Computed values

At the HSE06 on r²SCAN geometries level, an O atom (bonded to 2 In and 1 Zn at 1.97 to 2.11 Å) in amorphous InGaZnO_x (In/Ga/Zn molar ratio 3/2/1) (non-defective cell, melt-quench realization 4) (remark: such values missed their lab check; a learned potential made the glass) shows a C_Q(¹⁷O) of 4.77 MHz. According to r²SCAN, a Ga atom (bonded to 4 O; to 5 O without the defect; 3.52 Å from the defect) at interstitial H (charge -1; as a hydroxyl; nearest metals In at 2.7 Å, In at 2.9 Å, Ga at 3.1 Å, Ga at 3.2 Å and In at 3.2 Å) in amorphous InGaZnO_x (In/Ga/Zn molar ratio 1/2/1) (remark: not checked against measurements; a learned potential made the glass; metals trap two of the electrons, and in HSE06 such forms are almost never as stable as charge +1; includes a lasting rearrangement of the glass; without the cell's charged background, about 0.2 eV higher per unit of positive charge; with the core hole its sign may differ) has an initial-state chemical shift of the Ga 1s binding energy from its mean in the defect-free film of -0.47 eV and an initial-state chemical shift of the Ga 1s XPS binding energy from the same atom's defect-free value of -0.22 eV. At the r²SCAN level, rutile-phase GeO2 (space group P42/mnm) with 4.17% of the Ge atoms replaced by Mo (1.5×10²¹ cm⁻³) (periodic array of neutral dopants, at the undoped r2SCAN lattice, site symmetry mmm) (remark: not checked against measurements) shows an average first-shell distance around molybdenum of 1.983 Å, a shortest bond length around Mo of 1.968 Å, a largest distance from Mo to a nearest neighbor of 1.991 Å, a displacement of the Mo atom from its ideal lattice site of 0.00 Å, a total spin moment per impurity of 2 μ_B and an average nearest-neighbor distance of the replaced atom in the undoped crystal of 1.888 Å. According to r²SCAN+rVV10, OH adsorbed on GaN(10-10) carrying a single NH2 on every top-layer Ga and a single H on every top-layer N (undissociated, 1.01 molecules/nm²) (remark: at best metastable, as a reacted form is lower in r2SCAN+rVV10) has a length of the shortest N-H···O H-bond, measured from the surface H atom to the acceptor of 1.68 Å and a maximum adsorption-induced O–H bond length change of -0.012 Å. At the PBEsol on r²SCAN geometries level, one impact of a neutral 50 eV Ar atom on rearranged form of amorphous Si3N4 with F and NH (incident at 30° from the normal, on a line that passes 1.59 Å from H 1.0 Å below the top and 1.66 Å from N 1.8 Å below the top, slab at 0 K, at the moment of the greatest force on the projectile) (remark: not checked against measurements; one trajectory, not a mean; a learned potential made the glass) shows a relative potential energy (reference: substrate at rest, projectile far from the surface) of 20.64 eV. According to ωB97X-D3(BJ), gaseous RuH(cymene)(CH3) (cymene: p-cymene) has a permanent electric dipole moment (μ) of 3.32 D. According to r²SCAN on HSE06 geometries, S on C's site next to interstitial C in C [Fd-3m] (charge +1, spin 1/2, about C1 symmetry, nucleus: C with 4 C at 1.50 to 1.56 Å, 2.19 Å from the atom with the most spin) has a ∫(ρ↑ − ρ↓) dV over the atom's Voronoi cell of 0.034 electrons. At the r²SCAN level, an O atom (bonded to 3 In and 1 Ga at 1.91 to 2.49 Å) in a-In-Ga-O (cation ratio In:Ga = 3:1) (non-defective cell, melt-quench realization 6) (remark: such values missed their lab check; a learned potential made the glass) shows a C_Q(¹⁷O) of -1.09 MHz and an asymmetry η_Q of the quadrupole coupling tensor of 0.71. According to r²SCAN on HSE06 geometries, F on O's site next to Ge on Al's site in α-Al2O3 [R-3c] (charge -1, spin 1/2, about C1 symmetry, nucleus: O with 3 Al at 1.79 to 1.88 Å, 2.65 Å from the atom with the most spin) (remark: this charge is never the stable one; in a test radical the isotropic part was over 25% off the all-electron value) has a ¹⁷O hyperfine coupling (A_xx + A_yy + A_zz)/3 of -40.4 MHz and an anisotropic part b of the ¹⁷O hyperfine interaction (A∥ = a_iso + 2b) of -5.21 MHz. According to HSE, a Ga-on-P antisite (GaP) in GaP (charge 0, spin 1, about C3v symmetry, nucleus: P with 4 Ga at 2.33 to 2.36 Å, 4.0 Å from the atom with the most spin, mean of 3 alike) (remark: the ground state is unsure; the isotropic part lacks core polarization) has an eigenvalue of A(³¹P) closest to zero of 1.09 MHz, a ³¹P A-tensor principal component of second-largest magnitude of 2.58 MHz and a largest-magnitude eigenvalue of A(³¹P) of 15.2 MHz. According to HSE, missing O atom with S added, near the boundary of amorphous HfO2 on amorphous InGa3Zn2O8 (d_int = 0.7 Å (in a-InGa3Zn2O8, from interface #1)) (remark: one site in one model; a nearby site is lower; a lower state of another sort isn't counted; a lower structure may be missing; includes a wider rearrangement of the stack; an unsure charge correction; not checked against measurements) has a reaction energy for defect passivation referenced to orthorhombic S8 (negative for exothermic), Fermi level at gap centre of amorphous InGa3Zn2O8 of -4.61 eV and a passivation reaction energy ΔE (reactant H2S, product H2, negative if exothermic), E_F at amorphous InGa3Zn2O8 midgap of -4.19 eV. At the HSE level, Si on Ga's site with added H near the interface of Si3N4 on the polar faces of GaN (3.3 Å into the GaN from interface 1, the Ga face, (0001), of GaN against Si3N4) (remark: one site in one model; the passivant doesn't stay bonded at the defect; not checked against measurements) shows an energy cost of removing the bound H as a free atom with the Fermi energy at the valence band edge E_v of GaN of 3.34 eV and a binding energy relative to an isolated H atom with the Fermi level at midgap of GaN (positive = bound) of 1.74 eV. According to LAK on r²SCAN geometries, an O atom (bonded to 3 Ga; 3.60 Å from the defect) at an O vacancy with one H 2.1 Å away (charge -1; as H on metal; the missing O was bonded to 3 Ga; the metals nearest to the vacant site are Ga at 1.5 Å, Ga at 1.6 Å, Ga at 2.1 Å, Ga at 3.2 Å and Zn at 3.3 Å) in a-Ga-Zn-O (cation ratio Ga:Zn = 5:1) (remark: such values missed their lab check; a learned potential made the glass; metals trap two of the electrons) has a C_Q(¹⁷O) of 5.20 MHz. At the r²SCAN level, an In–As defect pair (InGe–AsGe) in Ge (at the measured lattice, charge 0, atom: As with 3 Ge at 2.46 Å and 1 In at 2.62 Å, part of the defect) shows a ground-state q_Bader(As) of -0.50 e. According to rev-vdW-DF2, the elementary step CO2* + * → CO* + O* on Ni2Al3(10-11) with Al termination (remark: this method missed its lab check) has a forward activation barrier from the adsorbed reactant of 0.67 eV and a transition-state energy relative to the gas-phase reactant of -1.21 eV. According to HSE06 on r²SCAN geometries, an O atom (bonded to 2 In and 2 Zn at 1.96 to 2.21 Å) in a-In-Zn-O (cation ratio In:Zn = 1:2) (non-defective cell, melt-quench realization 3) (remark: such values missed their lab check; a learned potential made the glass) has a C_Q(¹⁷O) of 2.10 MHz. According to r²SCAN+rVV10, the reaction Ga-O + H2O → Ga-OH + H-O of one molecule with one Ga-O bond in non-crystalline InGaZnO4 (one low-TS site: 1.91 Å Ga–O bond, target Ga with 5 O nearest neighbours, departing O with 2 Ga and 1 In nearest neighbours at angles of 104° and 105° to the bond, after reaction (product)) (remark: a learned potential made the glass; other bonds change too) has a net Bader charge of the gallium atom under attack of 1.95 e, a Bader effective charge of the departing O atom of -1.32 e, a Bader effective charge of the O atom originating from the molecule of -1.29 e and a Bader effective charge of the H atom that undergoes transfer of 0.66 e. According to PBEsol at r²SCAN's lattice, a H–vacancy defect pair (H(i)–V(Te)) in ZnTe (charge state +1, C_2v symmetry) has a ⟨d(H–Zn)⟩ (defect H, 2 neighbors, 64-site cell, 1 k-point) of 1.795 Å. According to r²SCAN on r²SCAN+rVV10 geometries, a Cl atom (bonded to Mo, and to 3 Ta of the surface; one of 4 alike) of intact adsorbed MoCl5 on bare Ta(110) slab (coverage 0.81 × 10¹⁴ cm⁻²) (remark: at best metastable, as a reacted form is lower) has a ground-state partial charge on Cl from Bader analysis of -0.69 e, a final-state Bader charge of Cl, including the core-hole charge of -0.17 e and an extra electrons in the adsorbate's Bader volumes with the core hole relative to the ground state (overestimate of charge transfer) of 0.62. At the RPBE//r²SCAN+rVV10 level, the reaction NMe2* → NMe* + CH3* (ligand's decomposition on a metal; following HNMe2 → NMe2* + H) on clean (111) surface of Cu (A = 0.88 nm² per surface cell) (remark: not checked against measurements) shows a forward activation energy of 1.79 eV and a barrier for the reverse reaction of 1.29 eV. According to harmonic transition-state theory on optB88-vdW//rev-vdW-DF2, the dissociation of adsorbed Si3H8 into adsorbed SiH3SiHSiH3 and adsorbed H on the Si-terminated (011) surface of MnP-type RhSi (b < a < c setting) precovered with 10.1 F per nm² (in-plane cell area 1.58 nm²) (remark: the same calculation in rev-vdW-DF2 missed its lab check on clean surfaces' barriers; the layer has a lower arrangement that the search missed; the surface itself rearranges; counts from the reactant's rearranged layer; the top may be too high, as its layer is in a higher form than the reactant's; may include a further rebuilding of the surface; any barrier to entering the layer is left out; DFT didn't follow the whole path) has a decadic logarithm of the reactive sticking coefficient at 300 °C in the absence of blocking by the layer of 0.0. At the r²SCAN+rVV10 level, a freestanding Ga2O3 membrane with (010) faces and 10 cation layers, taken from the β polymorph (C2/m) (indexing cell 12.2 Å × 3.0 Å × 5.8 Å, H2O uptake of 2 per 69 Å² per side) (remark: not checked against measurements) shows a tensile (+) or compressive (−) surface stress along the cell's 5.81 Å axis of -0.02 N/m, a surface stress perpendicular to the 5.81 Å cell edge (tensile positive) of 0.93 N/m and an absolute value of the shear surface stress τ_xy with x parallel to the 5.81 Å lattice vector of 0.45 N/m. According to PBEsol ΔSCF on r²SCAN+rVV10 geometries, a surface Cu atom (bonded to 2 H and O, and to Si of the adsorbate; 0.3 Å below the adsorbate-free surface's top heavy atom) beside reacted SiH2(NEt2)2 (split into C8H21N2Si (on Cu and O) and H (on Cu)) on clean (111) surface of Cu2O (coverage 0.81 × 10¹⁴ cm⁻²) (remark: its lab check passed, but had no case like this; another termination may be more stable; the surface is metastable, as it has a lower form; includes a rearrangement of the slab; other products may be lower; less sure for a transition metal in a compound) has a ΔBE(Cu 2p3/2) vs. the substrate peak of 0.72 eV. At the DD-r²SCAN + one-dimensional multiphonon theory with HSE06 coupling level, a H–Ta defect pair (H(i)–Ta(Hf)) in ordered Hf0.5Zr0.5O2 [Pc] (spin magnetic moments of 1 and 0 μB in charge states +1 and 0, respectively, metastable in charge state +1) (remark: one charge is never the lowest (negative U); a lower electronic state was found; one vibration describes it poorly; the host also self-traps holes; such values missed their lab check badly, and real capture can be far faster) shows a direct nonradiative multiphonon hole capture cross section at T = 300 K, initial charge state 0 of 3.3e-18 cm². According to a mean-field microkinetic model on r²SCAN+rVV10//rev-vdW-DF2 (worse than guessing on published processes), Ir deposited on Ir(211) by thermal ALD with alternating Ir(MeCp)(CHD) and H2O pulses (doses: 10 Pa for 2 s then 100 Pa for 10 s, with 5 s purges, chd: 1,3-cyclohexadiene) (remark: this model missed its lab check; every site acts as a step edge in the model; the precursor already loosens a ligand as it lands; the model has no sink for the precursor's carbon, so any that stays limits growth; self-limited growth, with solid C favoured; not yet steady) has a net growth per cycle (GPC) of Ir at 300 °C of 6.4 atoms/nm². At the HSE level, polar orthorhombic (Pca21) Hf0.5Zr0.5O2 with Ta on 12.5% of the cation sites and N on 6.25% of the anion sites (stress-free, one quasi-random Hf14Zr14Ta4O60N4 cell) (remark: not checked against measurements) shows a calculated VBM–CBM gap (counting any defect levels) of 4.48 eV. At the ωB97M-V//ωB97X-D3(BJ) level, the gas-phase reaction Rh(Me-amd)(CO)2 + F → Rh(CH3NC(CH3)NCH2)(CO)2 + HF (Me-amd: N,N'-dimethylacetamidinate) shows a κ_Eck at 100 °C for the highest-lying TS of 1, a κ_Eck at 200 °C for the highest-lying TS of 1, a κ_Eck at 300 °C for the highest-lying TS of 1 and a κ_Eck at 400 °C for the highest-lying TS of 1. At the r²SCAN+rVV10 level, a 2-atom Ni cluster on the hydroxylated m-HfO2 (-111) surface, with terminal and bridging OH coverages of 2.3 and 2.3 nm⁻² (prior to any reaction with the substrate) (remark: this method missed its lab check; the heaped form may be barely stable, or a saddle) shows a ΔE(upright or heaped − flat-lying) of 1.53 eV. At the HSE06-D3(BJ)//r²SCAN+rVV10 level, the reaction O-Sb(OEt)2* + H → O-Sb(OEt)* + EtOH (ligand's removal by a hydrogen atom; following O-H* + Sb(OEt)3 → O-Sb(OEt)2* + EtOH; the grafted Sb is bonded to one O of the surface) on hydroxylated α-cristobalite SiO2(101) with 4.9 single silanols per nm² (A = 1.63 nm² per surface cell) (remark: not checked against measurements; a lower path may exist) shows an E_a (relative to the adsorbed state) of 0.56 eV, a ΔE‡ measured from the infinitely separated reactants of 0.54 eV, a backward barrier from the adsorbed products of 2.17 eV and an overall reaction barrier, maximum energy rise from any state to a subsequent state, including product desorption of 0.84 eV. At the rev-vdW-DF2 level, adsorbed CH3 on RhAl(110) (mixed Al/Rh termination, CH2CHCH2 precoverage 3.0 nm⁻²) (in-plane cell area 1.01 nm²) (remark: this method missed its lab check on clean surfaces) shows an adsorption energy, with more negative values meaning stronger binding of -1.86 eV and a ΔE_ads relative to the clean surface (positive = weaker adsorption) of 0.07 eV. According to ωB97M-V//ωB97X-D3(BJ), the gas-phase dissociative ionization e⁻ + AsMe2(NEtMe) → AsMe2 + NEtMe⁺ (rearranged) + 2 e⁻ (remark: not checked against measurements) has an E_th (thermochemical, 0 K) of 7.57 eV. According to ωB97X-D3(BJ), the transition state for the insertion reaction SiH3N(CH3)2 + SiHCl → CH3N(CH3)SiH2SiH2Cl in the gas phase (on the singlet surface) has a Si-H distance (breaking bond) of 1.72 Å, a Mayer bond order (MBO) of the Si–H bond being broken of 0.41, a silicon–silicon separation in the developing bond of 2.42 Å, a Mayer bond order of the forming Si-Si bond of 0.69, a length of the developing silicon–hydrogen bond of 1.67 Å and a Mayer bond order of the forming Si-H bond of 0.52.